Calculated properties

Crystal & System & Theory & Remark & Nuclear quadrupole coupling constant C_Q of ¹⁷O [MHz] & Quadrupole asymmetry parameter η \\
\hline
amorphous InGaZnO4 quenched at 270 K/ps & O atom (bonded to 3 In and 1 Ga; 3.43 Å from the defect) at interstitial H (charge +1; as a hydroxyl; nearest metals Zn at 2.4 Å, Zn at 2.5 Å, Zn at 2.6 Å, Ga at 2.6 Å and In at 2.6 Å) & r2SCAN & such values missed their lab check; a learned potential made the glass & 1.63 & 0.36 \\